ZrIrCuAl (F-43m, no. 216) was studied in PBEsol, where its elastic constant C44 equals 48.01 GPa, its Poisson's ratio (Hill average) equals 0.406, its longitudinal speed of sound in a polycrystal equals 4.753 km/s, its transverse speed of sound in a polycrystal equals 1.889 km/s and its elastic Debye temperature equals 256.5 K. Within PBEsol, the neutral H_i defect in In13Bi3 (Amm2, no. 38) (32-atom cell, Bi-rich) is found to have a formation energy of 0.62 eV. Within HSE06+D3(BJ), Se substituting for S in 2H-NbS2 (P63/mmc) (1 in 16) (remark: doubtful: it includes the strain energy of another functional's geometry) is found to have a substitution energy of 0.16 eV. Within MS-B86bl, a neutral Y-on-Pt antisite in YRhPt (Imma) (36-atom cell) is found to have a density of states within about 0.4 eV of the Fermi level of 0.715 states/eV per atom. The (100) surface of V8Cr (I4/mmm) (17.7 Å film) was studied in r2SCAN, where its surface energy equals 2.61 J/m2. The (110) facet of BeH2 (I-42d, no. 122) (11.1 Å film) was studied in PBEsol, where its ionization energy equals 7.39 eV. Within BEEF-vdW, Pt3Zn2 (P4/mmm, no. 123) (remark: doubtful: it includes the strain energy of another functional's geometry) is found to have a formation energy of -0.42 eV/atom. Within PBEsol, the Mn_V defect (site 1 of 3) in V6MoRu (P4/mmm, no. 123) (1 in 24) is found to have a substitution energy of -0.47 eV. Within LDA, Sr3Al2SnO9 (P-3m1) is found to have a density of states within about 0.4 eV of the Fermi level of 0.588 states/eV per atom. La6PtSe3S2 (P-1) was studied in HSE06, where its density of states within about 0.4 eV of the Fermi level equals 0.454 states/eV per atom. Within HSE06, the (100) surface of Ba2CoB2O6 (C2/m) (8.3 Å film) (remark: not the ground state) is found to have a mean distance to the nearest neighbour of 1.683 Å, a distance between the film's outermost nuclei of 8.017 Å and a shortest distance between two atoms of 1.345 Å. The Se_P defect in La4GePTe2 (P2/m, no. 10) (1 in 4) was studied in HSE06, where its density of states within about 0.4 eV of the Fermi level equals 0.293 states/eV per atom. The neutral Vac_Zr defect in ZrPd2Si2 (Cmc2_1, no. 36) (30-atom cell) was studied in PBEsol, where its density of states within about 0.4 eV of the Fermi level equals 0.428 states/eV per atom. Within PBEsol, TiSiGe (Fdd2, no. 43) is found to have a formation energy of -0.57 eV/atom. Within r²SCAN+rVV10, the neutral Vac_Sc defect (10-fold site) in Sc2CoSi2 (C2/m, no. 12) (30-atom cell) is found to have a density of states within about 0.4 eV of the Fermi level of 0.625 states/eV per atom. Within LDA, Zr3VMo2Ge4 (Amm2, no. 38) (remark: doubtful: it includes the strain energy of another functional's geometry) is found to have a formation energy of -0.56 eV/atom. Within PBEsol, a neutral Na-on-K antisite (site 1 of 2) in K2NaGaI4 (P2/m) (32-atom cell) is found to have a theoretical widest gap near the Fermi level of 2.785 eV and a theoretical gap between filled and empty levels of 2.785 eV. The (001) facet of α-GaBr2 (5.0 Å film) was studied in HSE06, where its theoretical smallest direct gap equals 4.430 eV. Within r2SCAN, the Zn_Al defect (site 1 of 7) in MoAl4 (Cm, no. 8) (1 in 24) is found to have a density of states within about 0.4 eV of the Fermi level of 0.377 states/eV per atom. The (100) facet of NiZn13 (C2/m, no. 12) (10.4 Å film) was studied in PBEsol, where its work function equals 4.55 eV. Within HSE06, the Zn_Tl defect in ScTlIn2Cl6 (R3, no. 146) (1 in 4) is found to have a theoretical widest gap near the Fermi level of 1.981 eV, a theoretical gap between filled and empty levels of 1.334 eV, a net spin moment of the cell of 1 μB and a largest spin moment on one atom of 0.202 μB. The neutral F_i defect in Cr3GaHfSe8 (R3m, no. 160) (26-atom cell, from the pure elements) was studied in HSE06 (remark: doubtful: it includes the strain energy of another functional's geometry), where its formation energy equals -1.03 eV. La3Fe2Sn7 (P2/m, no. 10) was studied in HSE06, where its density of states within about 0.4 eV of the Fermi level equals 0.415 states/eV per atom, its spin polarisation near the Fermi level equals -32.96 % and its largest spin moment on one atom equals 2.699 μB. Hf3Co2Au3 (P-62m, no. 189) was studied in HSE06, where its density of states within about 0.4 eV of the Fermi level equals 0.440 states/eV per atom.